DFT results

We ran r²SCAN ΔSCF on r²SCAN+rVV10 geometries on a Ge atom (in ClGe; bonded to Cl, and to 3 Ir of the surface) of reacted GeCl4 (split into ClGe (on Ir) and 3 × Cl (on Ir)) on Ir(111)-(2×2) with 0.25 ML of O in fcc sites (θ = 0.98 nm⁻²) (remark: its lab check passed, but had no case like this; a 3p hole stands in for the 3d one; other products may be lower) and found that its Ge 3d5/2 core-level binding energy relative to E_F (calibrated against one experimental peak) is 29.53 eV.
When the isolated neutral Be–V diatomic system (pair potential normalized to the Coulomb repulsion of the bare nuclei, lowest electronic state obtained) is calculated with scalar-relativistic r²SCAN (remark: not checked against measurements; r2SCAN's free V atom has a configuration that isn't the lowest in CCSD(T)), the interatomic screening function at 0.6 Å separation is 0.0654, the interatomic screening function at 0.7 Å separation is 0.0457, the interatomic screening function at 0.8 Å separation is 0.0308, the interatomic screening function at 0.9 Å separation is 0.0206, the interatomic screening function at 1 Å separation is 0.0140 and the interatomic screening function at 1.1 Å separation is 0.00993.
We ran transition-state theory on ωB97M-V//r²SCAN+rVV10 on the reaction O-H* + Ru(chd)(CO)3 → O-Ru(CO)3(chd·H)* (Ru(chd)(CO)3 = tricarbonyl(1,3-cyclohexadiene)ruthenium) at a full inhibitor layer of acetic acid (bound by AcOH + OH* → C2H3O2* + H2O; 3.4 per nm²), less one molecule per cell, on amorphous SiO2 with 4.1 OH per nm² (1.45 nm² cell, gas at 10 Pa) (remark: not checked against measurements; an unconfirmed saddle; one patch of a glass that a learned potential made; the product can fall back, so it assumes a further step that takes 1 s; the slab has a lower form; with estimated vibrations) and found that its base-10 logarithm of the per-site net rate in s⁻¹ at 150 °C, assuming no competing reactions is -16.0, its base-10 logarithm of the per-site net rate in s⁻¹ at 250 °C, assuming no competing reactions is -15.9 and its base-10 logarithm of the per-site net rate in s⁻¹ at 350 °C, assuming no competing reactions is -15.8.
When a Zn atom (neighbours O at 1.93, 1.95 and 2.06 Å; H at 1.71 Å; nearest metal Zn at 2.82 Å; 1.71 Å from the defect) at an O vacancy holding two H (charge +1; as two H on metals; the missing O was bonded to 2 In and 1 Zn; nearest metals Zn at 1.8 Å, In at 2.1 Å, In at 2.2 Å, In at 3.2 Å and In at 3.4 Å) in amorphous In-Zn mixed oxide with a molar In-to-Zn ratio of 1:1 is calculated with HSE06 on r²SCAN geometries (remark: a learned potential made the glass; the structure isn't a minimum in HSE06; this form is never the stable one in HSE06), the s-orbital spin population in the atom's PAW sphere is 0.000 electrons, the p-projected spin density integrated over the atomic PAW sphere is 0.026 electrons and the on-site d spin population (PAW sphere) is 0.045 electrons.
When CH3CH2OH(ads) → CH2CH2OH(ads) + H(ads) on the Ru(0001) surface is calculated with r²SCAN+rVV10//rev-vdW-DF2 (remark: not checked against measurements), the reaction energy with each species adsorbed separately is -0.38 eV.
We ran r²SCAN+rVV10 with PBEsol's Born charges and ε∞ on TiO2:Er (rutile, 2 Er_Ti + 1 V_O in 16 f.u.) (lowest in energy of the configurations sampled, zero-stress P1 structure, undistorted rutile axes a ≤ b, monodomain at 0 K with strain held fixed) (remark: this method missed its lab check; the rutile cell can't hold a distortion that may lower it; the cell is polar, so this may be a frozen ferroelectric's response; undoped rutile TiO2 comes out much too soft) and found that its lowest principal static k-value is 35.1, its median eigenvalue of the static permittivity tensor ε_s is 86.9 and its static dielectric constant κ along the highest-permittivity principal axis is 152.
When the reaction O-H* + HfCpCl3 → O-HfCl3* + CpH (HfCpCl3 = trichloro(cyclopentadienyl)hafnium) at a full inhibitor layer of (dimethylamino)trimethylsilane (bound by SiMe3(NMe2) + H* → SiC3H9* + C2H7N; 2.5 per nm²), less one molecule per cell, on a-HfO2 slab with 6.7 surface OH per nm² (1.19 nm² supercell) is calculated with optB88-vdW//r²SCAN+rVV10 (remark: not checked against measurements; one patch of a glass that a learned potential made), the ΔE‡ relative to the separated reactants is -0.33 eV, the activation energy E_a referenced to the adsorbed state is 1.00 eV, the change in transition-state energy due to the inhibitor (inhibited − uninhibited, most favorable site on each) is 0.84 eV, the reaction energy to the adsorbed products, relative to the separated reactants is -0.79 eV and the overall reaction energy, separated reactants to separated products is -0.64 eV.
We ran DFT-PBEsol on Ta,N-codoped polar orthorhombic Hf0.5Zr0.5O2 (Pca2₁) with Ta on 6.25% of cation sites and N on 3.12% of anion sites (zero external stress, single Hf15Zr15Ta2O62N2 SQS cell, concerted ferroelectric switching via tetragonal geometry) (remark: not checked against measurements) and found that its energy barrier for polarization reversal is 59.1 meV per formula unit, its energy of the polarization-reversed state with respect to the starting state, for a fixed dopant arrangement is -1.1 meV per formula unit and its half of the polarisation reversal 2P_s along the c-axis is 54.4 μC cm⁻².
We ran DFT (r2SCAN) on an O atom (bonded to 2 In and 2 Zn; 3.33 Å from the defect) at an O vacancy (charge +2; the missing O was bonded to 1 In, 1 Ga and 1 Zn; nearest metals Zn at 2.0 Å, Ga at 2.3 Å, In at 2.5 Å, Ga at 3.1 Å and Ga at 3.3 Å) in a-InGaZnO4 (remark: not checked against measurements; a learned potential made the glass; without the cell's charged background, about 0.2 eV higher per unit of positive charge; with the core hole its sign may differ) and found that its initial-state contribution to the O 1s binding energy shift from the average over O atoms in the defect-free film is 0.19 eV and its initial-state O 1s core-level binding energy shift relative to the same atom in the defect-free structure is 0.48 eV.
When gaseous PtOF (name: fluorooxoplatinum) is calculated with ωB97X-D3(BJ) (remark: a ground state's spin is unsure), the harm. freq. (mode 1/4, ascending) is 178 1/cm, the harm. freq. (mode 2/4, ascending) is 179 1/cm, the harm. freq. (mode 3/4, ascending) is 636 1/cm and the harm. freq. (mode 4/4, ascending) is 881 1/cm.
We ran r²SCAN+rVV10 on the reaction Si-O + NH3 → Si-NH2 + H-O of one molecule with one Si-O bond in organosilicate glass (SiCOH) with CH2 as a quarter of its bridges (modelled as Si32C16O48H32) (at one 1.62 Å bond picked for a low transition state, with the attacked Si bonded to 4 O, and the leaving O to 2 Si at an angle of 162° to the bond) (remark: this method missed its lab check on reaction energies; the glass is a bond-switching model) and found that its ΔG_r (T = 25 °C, p_i = 1 bar for every gas) is 0.69 eV, its ΔG_r (T = 400 °C, p_i = 1 bar for every gas) is 1.29 eV and its ΔG_r (T = 900 °C, p_i = 1 bar for every gas) is 2.03 eV.
When CH3NCH2(a) → CH3NCH(a) + H(a) on Ti5Si3(0001)-Si/Ti is calculated with r²SCAN+rVV10//rev-vdW-DF2 (remark: not checked against measurements; run without spin, with rev-vdW-DF2's change with spin added; the program warned about an electronic state), the reaction energy with each species adsorbed separately is -1.63 eV.
We ran hybrid DFT (HSE06) on an O vacancy holding two H (charge +1; as H2; the missing O was bonded to 1 In and 2 Ga; nearest metals Ga at 2.1 Å, In at 2.5 Å, Ga at 2.6 Å, Ga at 2.9 Å and Ga at 3.4 Å) in amorphous InGaZnO_x (In/Ga/Zn molar ratio 1/4/1) (remark: not checked against measurements; a learned potential made the glass) and found that its relative energy E_rel (zero at the mean of the two neighboring charge states, positive for a never-stable form) is 1.54 eV.
When the gas-phase dissociative electron attachment e⁻ + HNMe2 → CH2NHMe + H⁻ (parent molecule: dimethylamine) is calculated with CCSD(T)//ωB97X-D3(BJ) (remark: not checked against measurements), the thermodynamic threshold (T = 0 K) is 3.20 eV.
We ran RPBE//r²SCAN+rVV10 on the reaction C2H5* → H* + C2H4(g) (β-hydride elimination; the group's β H atom goes to the Ge atom that bore the alkyl) at the two atoms of one dimer (Ge-C2H5 and Ge-H) on otherwise H-covered Ge/Si(001)-(2×1) with 1 ML Ge (2.36 nm² surface cell) (remark: not checked against measurements) and found that its energy change of reaction, final state = separated products is 0.93 eV.
We ran ωB97X-D3(BJ) on gaseous Si(CH2Ph)F3 (name: (benzyl)trifluorosilane) and found that its silicon–carbon distance (centre to ligand) is 1.839 angstrom, its silicon–fluorine distance (centre to ligand) is 1.585 angstrom, its smallest ∠(C–Si–F) is 111 °, its largest ∠C–Si–F is 112 °, its θ_min(F–Si–F) is 107 ° and its largest angle subtended at Si by two F atoms is 108 °.